When Hf4CoP in #124 is calculated with LAK, the density of states within about 0.4 eV of the Fermi energy is 0.826 states/eV per atom.